DFT results

Ca$_7$MgC$_{16}$ (No. 69) by DFT (LDA) (remark: doubtful: it includes the strain energy of another functional's geometry) => energy of mixing from MgC2 and CaC2 in the P42/mnm structure 4.798 meV/atom
Ca5Mg3C16 (Fmmm) by r2SCAN0 (remark: doubtful: it includes the strain energy of another functional's geometry) => energy of mixing from MgC2 and CaC2 in the P42/mnm structure 17.28 meV/atom